| Formula | Space group | System | Method | Remark | Result |
|---|---|---|---|---|---|
| bare Si(001)-2×1 | - | band of the scissor of AsH2 bonded to Si (one mode per cell) at the reacting site after the step AsH3(g) → AsH2* + H* (at neighbouring atoms of two dimers in one row (bare Si and bare Ge)), simulation cell of 2.4 nm² | r2SCAN+rVV10 | not checked against measurements; this method's intensities are noisy on Si and Ge, and weak ones by twofold or more; the product may have lower forms | IR band intensity per simulation cell (electric field along the surface normal) 0.6 km/mol |
| the gas-phase reaction HfCp2Cl2 + H2O → HfCpCl2(OH) + CpH | - | - | ωB97M(2)//PBE0-D3(BJ) | not checked against measurements; the barrier from the reactants' complex may be much higher | enthalpy of activation at 298 K (one step, relative to separated reactants) 93.7 kJ/mol |
| monoclinic HfO2 | P21/c | S substitutional on O, at the O site with 3 Hf neighbors (average distance 2.08 Å), spin moment 0 μB in the 0 charge state and 1 μB in the -1 charge state | DD-r2SCAN + one-dimensional multiphonon theory with HSE06 coupling | from an extrapolated curve; near or past the s-wave limit, so it only shows fast capture; such values missed their lab check badly, and real capture can be far faster | σn (direct multiphonon, 300 K, q = 0) 7.8e-14 cm² |
| an interstitial N2 molecule in amorphous In-Ga oxide (In:Ga = 2:1) | - | at a site beside a void where it rests at charge 0 as an N2 molecule, with N bonded to no metal, and N bonded to no metal, Fermi level at the conduction band minimum, against N2 gas | DD-PBE0 | a learned potential made the glass; not checked against measurements; without dispersion; one site in one model | formation energy at charge 0 1.23 eV |
| aqueous-phase scission of the silicon–oxygen bond in Si(OSiH3)F2-OSiH3 (a molecular model for SiO2) by HF | - | no further explicit waters, etchant at 1 mol/L, associative path | ωB97M-V/SMD//B3LYP-D4 | this method missed its lab check | gas-phase electronic component of the free-energy barrier at 25 °C 70.5 kJ/mol; solvation part of ΔG_act (continuum model, T = 25 °C) -1.6 kJ/mol; ZPE contribution to ΔG‡ at 25 °C 2.2 kJ/mol; thermal enthalpy term ΔH‡_therm of the Gibbs energy of activation at 25 °C -4.8 kJ/mol; activation entropy term −TΔS‡ at 25 °C 41.5 kJ/mol |
| corundum (Al2O3) | - | defect pair of an O interstitial and a Ga substitutional on Al, in the q = 0 charge state | r²SCAN | - | Bader partial charge q on one oxygen atom lying 2.6 Å from the defect center -1.57 e; Bader partial charge q on one aluminum atom lying 2.8 Å from the defect center 2.52 e; Bader partial charge q on one oxygen atom lying 2.9 Å from the defect center -1.68 e; q_Bader(O) at 3.0 Å from the defect centre (mean of 2 atoms, lower-valued of 2 distinct sets there) -1.67 e; Bader charge of one O atom 3.0 Å from the defect center (higher value of the 2 types at that distance) -1.57 e; Bader partial charge q on one oxygen atom lying 3.1 Å from the defect center -1.68 e |
| amorphous 5:1:6 indium-gallium-zinc oxide | - | O atom (bonded to 2 In and 2 Zn at 1.92 to 2.26 Å), pristine, quenched model 4 | r²SCAN | such values missed their lab check; a learned potential made the glass; the sign means little, as η is near 1 | ¹⁷O QCC (C_Q) -2.00 MHz; EFG asymmetry parameter η 0.95 |
| InGaZnO4 quenched into the amorphous state at 3 K ps⁻¹ | - | O atom (bonded to 3 In; 3.37 Å from the defect) at interstitial H (charge +1; as a hydroxyl; nearest metals Ga at 2.5 Å, Ga at 2.6 Å, In at 2.6 Å, In at 2.7 Å and In at 2.7 Å) | r²SCAN | such values missed their lab check; a learned potential made the glass | ¹⁷O QCC (C_Q) 4.03 MHz; EFG asymmetry parameter η 0.31 |
| the gas-phase insertion SiHCl3 + SiF2 → SiHF2SiCl3 | - | - | ωB97M-V//ωB97X-D3(BJ) | - | Eckart tunneling correction factor for the highest transition state at 100 °C 1.1; Eckart tunneling correction factor for the highest transition state at 200 °C 1; Eckart tunneling correction factor for the highest transition state at 300 °C 1; Eckart tunneling correction factor for the highest transition state at 400 °C 1 |
| O-vacancy defect near the interface of an amorphous Al2O3 film on amorphous InGaZnO4 | - | 2.4 Å into the amorphous InGaZnO4 from interface 1, total charge +1, reaction: H in the O vacancy → the vacancy + H on a nearby anion | r2SCAN + harmonic transition-state theory | one path at one site in one model; the reactants have a lower arrangement; only H's modes are counted; no tunnelling; not checked against measurements | ratio of forward rate constants for H and D, kf(H)/kf(D), at 125 °C 2.0; ratio of forward rate constants for H and D, kf(H)/kf(D), at 400 °C 1.6 |
| acetic acid adsorbed on bare TiN(111), ending in Ti | - | coverage 1.08 per nm², intact | r2SCAN+rVV10 | this method missed its lab check; the slab's magnetism is unchecked; the slab's magnetism is probably much exaggerated; at best metastable, as a reacted form is lower in r2SCAN+rVV10 | adsorption energy (negative if bound) -3.15 eV |
| single germanium atom substituted into the palladium lattice 3.9 Å beneath the (100) face | - | - | rev-vdW-DF2 | this method missed its lab check on pure metals | reaction energy ΔE for host + Ge(s) → Ge-substituted host + Pd(s) -1.72 eV |
| α-cristobalite SiO2(101) with 4.9 single silanols per nm² | - | N atom (in C7H12HfNO2; bonded to 2 C and Hf; accepting an H bond from O) of the adsorbed product of the step O-Hf(C5H5)(NMe2)2* + H2O2 → O-Hf(C5H5)(NMe2)(OOH)* + HNMe2 (earlier: HfCp(NMe2)3 binds at O-H and loses NMe2 as HNMe2), coverage 0.61 per nm² | r2SCAN+rVV10 | the product may have lower forms | bond length d(N-C) 1.46 angstrom; bond length d(N-Hf) 2.08 angstrom; d(H···A) of the H-bond accepted from O 1.94 angstrom; z − z(top heavy atom of the adsorbate-free surface) 2.3 angstrom |
| zinc-blende SiC | - | H substitutional on C, in the q = +3 charge state | r²SCAN | - | dNN(H–Si) 1.77 angstrom; distance from H to each of its 2nd to 4th closest Si neighbours 2.29 angstrom |
| gaseous ZrCl(OMe)3 | - | name: chlorotrimethoxozirconium | PBE0-D3(BJ)//ωB97X-D3(BJ) | not checked against measurements; the ion is at best metastable; a dipole-bound anion wouldn't show in this basis | EA (adiabatic) -0.02 eV |
| amorphous 1:1:2 indium-gallium-zinc oxide | - | In atom (bonded to 5 O; to 6 O without the defect; 3.61 Å from the defect) at interstitial H (charge -1; as a hydroxyl; nearest metals Ga at 2.5 Å, In at 2.7 Å, Ga at 2.8 Å, In at 3.0 Å and Zn at 3.1 Å) | r²SCAN | not checked against measurements; a learned potential made the glass; the structure isn't a minimum in HSE06; metals trap two of the electrons, and in HSE06 such forms are almost never as stable as charge +1; includes a lasting rearrangement of the glass; without the cell's charged background, about 0.2 eV higher per unit of positive charge; with the core hole its sign may differ | initial-state ΔBE(In 1s) vs. the In mean in the defect-free film 0.45 eV; In 1s binding energy shift without final-state effects, relative to the same atom in the absence of the defect 0.13 eV |